TASK run on H_i point defect near the interface of a-HfO₂ on a-Al₂O₃, within amorphous Al₂O₃, 1.1 Å off interface 1, attached to 1 O in charge state q = +1, to 1 Al and 1 Hf in charge state q = -1 (remark: one site in one model; a metastable level in HSE06; its depth differs with its charge; the same calculation in HSE06 missed its lab check) finished: (+1/0) charge transition level above the a-HfO₂ VBM = 5.04 eV